Relaxed structures from a DFT study of these cases:
- the reaction Hf(acnac)2* + Cl* + Hacnac(g) → Hf(acnac)3* + HCl(g) (acnac = 4-iminopent-2-en-2-olate) at a top Hf atom (originally bonded to 4 O and 3 Cl) on chlorinated monoclinic HfO2(-111), with 9.2 Cl per nm²
- the reaction Hf(acnac)3* + Cl* → Hf vacancy + HfCl(acnac)3(g) (acnac = 4-iminopent-2-en-2-olate) at a top Hf atom (originally bonded to 4 O and 3 Cl) on chlorinated monoclinic HfO2(-111), with 9.2 Cl per nm²
- the reaction Hf* + 4 Cl* → Hf vacancy + HfCl4(g) at a top Hf atom (originally bonded to 4 O and 3 Cl) on chlorinated monoclinic HfO2(-111), with 9.2 Cl per nm²
- the reaction Hf* + 4 Cl* + 3 Hacnac(g) → Hf vacancy + HfCl(acnac)3(g) + 3 HCl(g) (acnac = 4-iminopent-2-en-2-olate) at a top Hf atom (originally bonded to 4 O and 3 Cl) on chlorinated monoclinic HfO2(-111), with 9.2 Cl per nm²
- a top Hf atom (originally bonded to 4 O and 3 Cl) carrying 2 acnac (the surface has 2 Cl fewer; acnac = 4-iminopent-2-en-2-olate) on chlorinated monoclinic HfO2(-111), with 9.2 Cl per nm²
- a top Hf atom (originally bonded to 4 O and 3 Cl) carrying 3 acnac (the surface has 3 Cl fewer; acnac = 4-iminopent-2-en-2-olate) on chlorinated monoclinic HfO2(-111), with 9.2 Cl per nm²

They can include metastable forms and reference structures, such as a clean host or a free molecule. Learned potentials proposed many of the starting structures, and made any amorphous part.

A slab (C15Cl21H24Hf36N3O63), relaxed in r2SCAN+rVV10 with the first 42 atoms held:
162
Lattice="11.8704 0 0 -4.9449 11.0328 0 0 0 30" pbc="T T F"
Cl 4.511 2.11 6
Cl -1.092 5.788 6.001
Cl 5.171 9.465 6
Cl -0.351 2.509 6.469
Cl 5.913 6.187 6.468
Cl 0.31 9.863 6.469
Cl 7.944 3.608 6.684
Cl 2.34 7.286 6.684
Cl -3.265 10.963 6.684
Cl 7.888 0.628 6.99
Cl 2.283 4.305 6.99
Cl -3.322 7.982 6.99
O 10.39 0.469 8.192
Hf 9.594 2.335 8.177
O 4.785 4.146 8.191
Hf 3.989 6.012 8.177
O -0.821 7.824 8.192
Hf -1.616 9.69 8.177
Hf 3.752 2.41 8.281
Hf -1.853 6.087 8.281
Hf 4.413 9.765 8.281
O 4.139 0.48 8.472
O -1.466 4.158 8.473
O 4.799 7.835 8.473
Hf 6.124 0.074 8.667
Hf 0.519 3.752 8.666
Hf 6.784 7.429 8.666
O 1.78 2.051 8.759
O 8.045 5.729 8.76
O 2.44 9.406 8.759
Hf 0.452 0.42 8.874
Hf 6.717 4.098 8.874
Hf 1.112 7.775 8.874
O 5.896 2.092 9.122
O 0.29 5.77 9.121
O 6.556 9.447 9.121
O -0.585 2.196 9.509
O 5.681 5.873 9.509
O 0.076 9.551 9.509
O 8.383 2.891 9.671
O 2.777 6.569 9.671
O -2.828 10.246 9.671
O 3.766 2.91 10.346
O -1.871 6.585 10.411
O 4.452 10.287 10.419
O 6.63 0.182 10.733
O 0.989 3.868 10.73
O 7.283 7.553 10.767
O 0.227 0.276 10.998
O 6.492 3.966 10.968
O 0.888 7.649 10.988
Hf 5.473 1.998 11.224
Hf -0.194 5.711 11.274
Hf 6.099 9.381 11.323
O 4.849 7.764 11.408
O 4.217 0.403 11.504
O -1.418 4.085 11.528
Hf -0.277 2.299 11.641
Hf 5.985 5.966 11.556
Hf 0.396 9.643 11.634
Hf 8.515 3.478 11.735
Hf 2.922 7.189 11.705
Hf -2.678 10.825 11.667
O 4.052 5.375 11.82
O -1.558 9.045 11.81
O 9.677 1.683 11.873
Hf 2.787 3.771 11.891
Hf 8.411 0.075 11.982
Hf -2.792 7.424 12.03
O 1.779 1.829 12.266
O 2.461 9.204 12.266
O 7.951 5.504 12.356
O 7.238 1.928 12.46
O 1.589 5.595 12.467
O -3.96 9.29 12.56
O 4.496 2.879 12.763
O -1.077 6.572 12.908
O 5.161 10.151 12.995
O 0.502 9.961 13.649
O -0.168 2.711 13.661
O 3.065 7.284 13.779
O -2.344 10.989 13.783
O 8.836 3.543 13.874
Cl 5.744 6.673 13.95
O 2.539 3.737 14.013
O 8.03 0.005 14.096
O -3.24 7.337 14.163
Hf 1.51 1.696 14.402
Hf 2.217 9.02 14.441
O 6.444 3.81 14.537
Hf 1.929 5.699 14.523
Hf 7.581 1.981 14.638
Hf 7.805 5.358 14.553
Hf -3.457 9.367 14.643
O 0.209 0.122 14.656
O 5.617 1.353 14.684
Hf 4.538 3.135 14.714
O -1.49 8.927 14.936
O 0.136 5.087 15.039
Hf -1.065 6.932 15.02
O 0.941 7.49 15.01
Hf 5.106 10.722 15.022
Hf -0.7 10.896 15.072
Hf -1.291 3.524 15.219
O 9.62 1.613 15.259
O 3.309 1.715 15.434
O -2.261 5.298 15.373
O 3.68 9.356 15.89
Cl 6.544 8.756 16.065
Cl 3.706 5.124 16.253
Cl 0.701 2.598 16.594
Cl 0.93 9.94 16.704
Cl 7.121 5.666 16.868
Cl -2.579 10.504 16.887
Cl 7.044 2.268 17.042
N 9.835 3.575 17.344
H 9.304 4.447 17.396
Cl -1.14 7.099 17.497
O 4.982 10.984 17.452
Hf 3.55 9.426 17.985
H 1.243 7.71 18.063
O 4.887 7.929 18.23
H 1.174 5.107 18.347
H 6.734 0.469 18.372
C 10.669 0.531 18.406
N 2.221 7.708 18.357
C 9.87 3.019 18.515
H 6.769 9.692 18.628
C 10.549 1.802 18.879
H 0.8 0.096 19.008
C 2.512 6.61 19.04
N 2.329 10.938 19.023
H 7.067 6.948 19.083
C 6.737 10.677 19.085
C 4.935 7.022 19.152
C 1.431 5.602 19.289
H 9.28 4.834 19.52
C 3.803 6.335 19.541
H 5.903 2.01 19.608
H 8.147 3.483 19.629
C 9.208 3.752 19.65
H 0.518 6.083 19.642
H -0.775 1.934 19.811
C 6.259 6.797 19.796
H 1.753 4.84 19.997
O 4.177 9.434 20.038
H 6.494 10.56 20.142
H 3.92 5.489 20.204
H 6.334 5.808 20.246
C 7.09 0.333 20.252
C 6.071 1.408 20.501
H 9.61 3.456 20.618
H 6.361 7.551 20.585
H 5.121 0.94 20.773
C 3.834 9.898 21.186
H 6.37 2.052 21.328
C 2.839 10.835 21.355
H 5.663 9.569 22.233
H 7.553 0.167 22.346
H 4.497 8.262 22.36
C 4.598 9.35 22.352
H 4.253 9.754 23.302

A slab (C15Cl21H24Hf36N3O63), relaxed in r2SCAN+rVV10 with the first 42 atoms held:
162
Lattice="11.8704 0 0 -4.9449 11.0328 0 0 0 30" pbc="T T F"
Cl 4.511 2.11 6
Cl -1.092 5.788 6.001
Cl 5.171 9.465 6
Cl -0.351 2.509 6.469
Cl 5.913 6.187 6.468
Cl 0.31 9.863 6.469
Cl 7.944 3.608 6.684
Cl 2.34 7.286 6.684
Cl -3.265 10.963 6.684
Cl 7.888 0.628 6.99
Cl 2.283 4.305 6.99
Cl -3.322 7.982 6.99
O 10.39 0.469 8.192
Hf 9.594 2.335 8.177
O 4.785 4.146 8.191
Hf 3.989 6.012 8.177
O -0.821 7.824 8.192
Hf -1.616 9.69 8.177
Hf 3.752 2.41 8.281
Hf -1.853 6.087 8.281
Hf 4.413 9.765 8.281
O 4.139 0.48 8.472
O -1.466 4.158 8.473
O 4.799 7.835 8.473
Hf 6.124 0.074 8.667
Hf 0.519 3.752 8.666
Hf 6.784 7.429 8.666
O 1.78 2.051 8.759
O 8.045 5.729 8.76
O 2.44 9.406 8.759
Hf 0.452 0.42 8.874
Hf 6.717 4.098 8.874
Hf 1.112 7.775 8.874
O 5.896 2.092 9.122
O 0.29 5.77 9.121
O 6.556 9.447 9.121
O -0.585 2.196 9.509
O 5.681 5.873 9.509
O 0.076 9.551 9.509
O 8.383 2.891 9.671
O 2.777 6.569 9.671
O -2.828 10.246 9.671
O 3.766 2.91 10.347
O -1.871 6.585 10.412
O 4.452 10.286 10.419
O 6.63 0.181 10.733
O 0.989 3.868 10.73
O 7.284 7.553 10.767
O 0.227 0.276 10.998
O 6.492 3.966 10.969
O 0.888 7.649 10.989
Hf 5.473 1.998 11.224
Hf -0.194 5.711 11.274
Hf 6.099 9.381 11.323
O 4.85 7.764 11.409
O 4.217 0.403 11.504
O -1.418 4.086 11.528
Hf -0.277 2.299 11.64
Hf 5.985 5.966 11.556
Hf 0.396 9.643 11.634
Hf 8.515 3.478 11.735
Hf 2.922 7.189 11.704
Hf -2.678 10.825 11.667
O 4.052 5.374 11.819
O -1.558 9.045 11.81
O 9.677 1.683 11.873
Hf 2.787 3.771 11.891
Hf 8.411 0.075 11.982
Hf -2.792 7.424 12.031
O 1.779 1.829 12.266
O 2.461 9.203 12.266
O 7.95 5.503 12.357
O 7.238 1.929 12.46
O 1.589 5.595 12.467
O -3.961 9.29 12.561
O 4.497 2.879 12.763
O -1.077 6.572 12.909
O 5.161 10.15 12.996
O 0.503 9.962 13.65
O -0.167 2.712 13.661
O 3.066 7.284 13.779
O -2.344 10.989 13.783
O 8.836 3.543 13.875
O 2.539 3.738 14.012
Cl 5.743 6.669 13.951
O 8.029 0.005 14.095
O -3.24 7.337 14.164
Hf 1.509 1.695 14.401
Hf 2.218 9.019 14.44
O 6.445 3.808 14.543
Hf 1.929 5.699 14.523
Hf 7.582 1.981 14.64
Hf 7.805 5.357 14.554
Hf -3.457 9.367 14.643
O 0.21 0.122 14.657
O 5.617 1.353 14.687
Hf 4.538 3.135 14.714
O -1.49 8.927 14.935
O 0.136 5.087 15.038
Hf -1.064 6.932 15.019
O 0.942 7.491 15.01
Hf 5.106 10.722 15.022
Hf -0.701 10.897 15.071
Hf -1.29 3.524 15.217
O 9.623 1.612 15.257
O 3.309 1.715 15.434
O -2.261 5.298 15.374
O 3.677 9.361 15.89
Cl 6.541 8.755 16.064
Cl 3.705 5.123 16.255
Cl 0.703 2.6 16.593
Cl 0.929 9.937 16.707
Cl 7.12 5.66 16.871
Cl -2.579 10.504 16.887
Cl 7.061 2.251 17.045
N 9.84 3.578 17.345
H 9.311 4.451 17.398
Cl -1.143 7.1 17.497
O 4.977 10.988 17.453
Hf 3.532 9.444 17.986
H 1.235 7.716 18.073
O 4.875 7.95 18.229
H 6.674 0.446 18.394
C 10.672 0.534 18.402
H 1.217 5.075 18.366
N 2.214 7.717 18.365
C 9.881 3.023 18.516
H 6.786 9.7 18.6
C 10.56 1.805 18.875
H 0.805 0.106 19.007
C 2.511 6.621 19.046
N 2.306 10.944 19.037
C 4.931 7.042 19.149
H 7.062 6.979 19.066
C 6.745 10.678 19.072
C 1.435 5.607 19.298
H 9.247 4.837 19.498
C 3.804 6.35 19.543
H 5.995 2.107 19.64
H 0.505 6.086 19.604
H 8.184 3.438 19.692
C 9.23 3.757 19.657
H -0.752 1.936 19.8
C 6.261 6.821 19.784
H 1.745 4.874 20.041
O 4.178 9.461 20.035
H 6.498 10.544 20.125
H 3.928 5.504 20.204
H 6.344 5.83 20.229
C 7.109 0.377 20.258
C 6.085 1.447 20.504
H 9.686 3.506 20.614
H 6.362 7.572 20.575
H 5.109 0.976 20.66
C 3.881 9.965 21.178
H 6.321 2.032 21.392
C 2.904 10.921 21.351
H 5.737 9.622 22.171
H 7.657 0.287 22.336
C 4.672 9.438 22.336
H 4.543 8.354 22.387
H 4.372 9.884 23.282

A molecule (C15ClH24HfN3O3), relaxed in r2SCAN+rVV10:
47
C15ClH24HfN3O3
Hf -0.253 -0.111 0.601
Cl -0.697 0.731 2.885
O 0.295 0.019 -1.391
C 0.926 0.838 -2.166
C 1.294 0.274 -3.503
C 1.239 2.132 -1.826
C 0.906 2.734 -0.583
C 1.319 4.168 -0.396
N 0.282 2.098 0.366
H 0.39 -0.071 -4.01
H 1.808 0.998 -4.131
H 1.931 -0.601 -3.361
H 1.761 2.739 -2.554
H 0.911 4.79 -1.194
H 0.985 4.559 0.565
H 2.406 4.251 -0.45
H 0.144 2.661 1.199
O 1.848 -0.048 0.907
C 2.666 -0.526 1.771
C 3.992 0.168 1.849
C 2.389 -1.621 2.569
C 1.205 -2.374 2.443
C 1.088 -3.634 3.253
N 0.216 -2.01 1.663
H 4.45 0.183 0.858
H 3.83 1.209 2.14
H 4.67 -0.303 2.558
H 3.149 -1.971 3.253
H 2.041 -4.157 3.321
H 0.781 -3.375 4.269
H 0.338 -4.307 2.835
H -0.53 -2.696 1.633
O -1.484 -1.614 -0.217
C -2.432 -1.631 -1.093
C -2.601 -2.932 -1.816
C -3.266 -0.565 -1.34
C -3.209 0.64 -0.596
C -4.341 1.613 -0.773
N -2.235 0.9 0.233
H -1.671 -3.173 -2.335
H -2.778 -3.73 -1.093
H -3.419 -2.904 -2.532
H -4.065 -0.685 -2.058
H -5.272 1.176 -0.408
H -4.158 2.544 -0.238
H -4.485 1.836 -1.831
H -2.365 1.776 0.726

A molecule (C15ClH24HfN3O3), relaxed in r2SCAN+rVV10:
47
C15ClH24HfN3O3
Hf -0.513 0.024 0.283
Cl -2.974 0.284 0.27
O 0.753 -0.125 1.966
C 0.973 -0.895 2.971
C 2.078 -0.452 3.883
C 0.258 -2.046 3.225
C -0.791 -2.496 2.39
C -1.529 -3.734 2.814
N -1.14 -1.866 1.299
H 1.869 0.56 4.235
H 2.202 -1.116 4.735
H 3.015 -0.406 3.323
H 0.5 -2.627 4.104
H -2.131 -3.517 3.699
H -2.19 -4.096 2.027
H -0.83 -4.526 3.086
H -1.924 -2.305 0.827
O -0.505 1.941 1.082
C -0.958 3.099 0.738
C -1.216 4.038 1.874
C -1.183 3.474 -0.567
C -0.938 2.624 -1.672
C -1.117 3.213 -3.043
N -0.591 1.372 -1.536
H -0.314 4.135 2.481
H -1.538 5.021 1.535
H -1.988 3.606 2.515
H -1.528 4.479 -0.765
H -0.597 4.167 -3.129
H -0.759 2.538 -3.82
H -2.179 3.407 -3.217
H -0.428 0.927 -2.434
O -0.76 -1.354 -1.323
C -0.154 -1.608 -2.42
C -0.943 -2.392 -3.426
C 1.153 -1.227 -2.684
C 1.999 -0.641 -1.712
C 3.458 -0.53 -2.052
N 1.559 -0.232 -0.549
H -1.221 -3.354 -2.99
H -1.874 -1.865 -3.643
H -0.392 -2.562 -4.349
H 1.594 -1.517 -3.628
H 3.885 -1.52 -2.223
H 3.585 0.036 -2.977
H 4.02 -0.036 -1.26
H 2.303 0.101 0.056
